DD-r²SCANH gives Li9BiSb2 (Immm) ((001) biaxial strain, ε_∥ = +1.5%, ε_⊥ = 0) (remark: doubtful: the step to a band edge, which was taken from another method's bands, may not hold here) a calculated bandgap energy of 1.34 eV.

PET-MAD-S 1.6 (machine-learned potential) predicts that Hg4CdS3Se2 (R3m) has a lowest zone-centre optic mode frequency (negative when imaginary) of -118.3 cm⁻¹.

HSEsol gives Pt3Si (C2/m) ((001) biaxial strain, ε = -1.5%) a calculated bandgap energy of 0.00 eV.

PET-OMat-S (machine-learned potential) predicts that Ca2H3Br (P-3m1) (-0.8% uniaxial strain along [0001]) has an E(ε) − E(0) of 0.280 meV/atom and a uniaxial stress (tension positive) of -0.695 GPa.

PBEsol predicts that MgPb2SnS4 (C2/m) has a Debye temperature Θ_D from the average sound velocity of 263.0 K.

SCAN+rVV10 gives TiPtS3Se (Pm) (remark: doubtful) a CBM effective mass of 0.47 m_0.

HSE06+D3(BJ) gives C6H10N2O4 (Ibam) (at 4.5 GPa) a lowest zone-centre optic mode frequency (negative when imaginary) of 85.65 cm⁻¹.

r²SCAN predicts that Ca6AlFeO2 (Fm-3m) (remark: doubtful) has a net spin moment of 0.32 Bohr magnetons per atom.

PBEsol gives Cd7S5Se2 (C2/m) an E_form of -0.53 eV/atom.

PBEsol predicts that Gd2S3-type Y2O3 (under 2.5 GPa) has a calculated bandgap energy of 2.64 eV. In the lab, Y2O3 (Ia-3) at ambient pressure shows a band gap of 5.6 eV (approximate).

vdW-DF3-opt2 predicts that Zr4HfSiN2 (P-6m2) has a V/N of 16.4 Å^3/atom.

SOGGA gives Sr3Cu2Zn2Sb4 (P-3m1) an E_form of -0.57 eV/atom.